r2SCAN run on Mo (bcc) sigma-5 (210)[001] symmetric tilt boundary containing Ta, one impurity atom per 0.89 nm² (remark: not checked against measurements) finished: surface binding energy of the solute relative to a substitutional site in bulk Mo, negative for binding, for the site inherited from the cleaved boundary = 0.04 eV
r2SCAN run on amorphous InGaZnO₄ generated with a cooling rate of 270 K/ps, In atom (bonded to 6 O; to 5 O without the defect; 3.20 Å from the defect) at an O vacancy holding two H (charge +2; as one H on metal and a hydroxyl; the missing O was bonded to 3 Zn; nearest metals Zn at 1.8 Å, Zn at 2.2 Å, Zn at 2.5 Å, Zn at 3.2 Å and In at 3.7 Å) (remark: such values missed their lab check, which had only other elements; a learned potential made the glass) finished: nuclear quadrupole interaction constant C_Q(¹¹⁵In) = -189 MHz, EFG asymmetry parameter η = 0.76
r2SCAN+rVV10 run on (2×1) Ge(100) with Cl on every dimer atom, one each, etch step (*Ge)GeCl3 + Cl(g) → *Ge• + GeCl4(g) (Cl• breaking the last Ge-Ge back bond; once the site has reacted with 2 Cl2), in-plane supercell area: 1.28 nm2 (remark: includes the strain of a crowded layer) finished: Ge-Cl separation at the saddle point (bond formed in the reaction) = 2.92 angstrom, Ge–Ge distance at the saddle point, bond broken by the reaction = 2.63 angstrom, lower bound on the barrier's imaginary frequency along the reaction coordinate at the transition state = 155 cm^-1
rev-vdW-DF2//r2SCAN+rVV10 run on non-crystalline Al₂O₃ with 7.2 surface OH groups per square nanometer, reaction [C4H12NSi]* + Ru(tmm)(CO)3 → [C4H12NSi]Ru(tmm)(CO)2* + CO (Ru(tmm)(CO)3 = tricarbonyl(trimethylenemethane)ruthenium) at a full inhibitor layer of bis(dimethylamino)dimethylsilane (bound by SiMe2(NMe2)2 + H* → SiC4H12N* + C2H7N; 1.8 per nm²), less one molecule per cell,, 1.11 nm² periodic slab model (remark: not checked against measurements; one patch of a glass that a learned potential made; the slab has a lower form) finished: energy change of reaction from isolated reactants to adsorbed products = 0.65 eV, energy of the separated products relative to the separated reactants = 0.81 eV
HISS run on missing O atom with H added, near the boundary of amorphous Al₂O₃ on amorphous InGa₃Zn₂O₈, 0.8 Å deep in a-InGa₃Zn₂O₈, measured from interface 2 (remark: one site in one model; a metastable level in HSE06; the passivant doesn't stay bonded at the defect; includes a wider rearrangement of the stack; the same calculation in HSE06 missed its lab check) finished: Et − Ev (+2/+1), a-InGa₃Zn₂O₈ = 2.20 eV
HSE06 on r2SCAN+rVV10 geometries run on P42/nmc tetragonal Hf₀.₅Zr₀.₅O₂, Y on 6.25% of cation sites, compensating O vacancies on 1.56% of O sites, Hf₁₅Zr₁₅Y₂O₆₃ SQS supercell, one configuration, matched to the polar phase's (001) plane at +3% biaxial strain, own lowest-energy orientation (remark: not checked against measurements; the tetragonal cell is distorted, and is tetragonal only on average) finished: highest occupied state relative to that of the polar Pca2_1 film (anion alignment) = -0.09 eV, anion-aligned conduction band edge, with the polar Pca21 film's conduction band edge as zero = 0.82 eV
HSE06 on r2SCAN+rVV10 geometries run on HfO₂ in the orthorhombic Pbcn structure with 50% Zr substitution on the cation sublattice, fully relaxed, single Hf₁₆Zr₁₆O₆₄ SQS finished: calculated Eg (counting any defect levels) = 6.30 eV
r2SCAN run on amorphous ternary oxide containing indium and gallium in a mole ratio of 3 to 1, In atom (bonded to 5 O; to 6 O without the defect; 3.88 Å from the defect) at an O vacancy holding two H (charge 0; as two H on metals; the missing O was bonded to 1 In and 2 Ga; nearest metals Ga at 1.8 Å, In at 2.2 Å, Ga at 2.5 Å, Ga at 2.9 Å and Ga at 3.5 Å) (remark: such values missed their lab check, which had only other elements; a learned potential made the glass) finished: nuclear quadrupole interaction constant C_Q(¹¹⁵In) = 200 MHz, EFG asymmetry parameter η = 0.56
RPBE//rev-vdW-DF2 run on an adlayer of atomic N on Co/Si-terminated CoSi2(110), 1.21 nm² cell (remark: not checked against measurements; lies above a mixture of thinner and denser layers in rev-vdW-DF2) finished: average formation energy per adsorbate at a coverage of 2.5 nm⁻², relative to gas-phase N₂ = 0.08 eV
r2SCAN run on amorphous indium gallium zinc oxide with an atomic ratio of In:Ga:Zn = 10:1:1, O atom (bonded to 4 In at 2.07 to 2.33 Å), defect-free quenched configuration #1 (remark: such values missed their lab check; a learned potential made the glass) finished: ¹⁷O quadrupolar coupling constant C_Q = -2.49 MHz, EFG asymmetry parameter η = 0.31
ωB97M-V//r2SCAN+rVV10 run on crystalline LaF₃ (P-3c1), etch reaction LaF3(s) + TMEDA(g) → LaF3(TMEDA)(g) (TMEDA = tetramethylethylenediamine) (remark: only r2SCAN+rVV10 has a lab check's verdict) finished: ΔE_rxn per atom removed (overall reaction) = 2.87 eV
PBEsol run on clean 2×1-reconstructed Si(001) surface, band of the rock of AsH2 bonded to Si (one mode per cell) at the reacting site after the step AsH3(g) → AsH2* + H* (at the two atoms of one dimer (bare Si and bare Ge)), slab model with a cell area of 2.4 nm² (remark: the product may have lower forms) finished: ν̃_harm = 605 cm^-1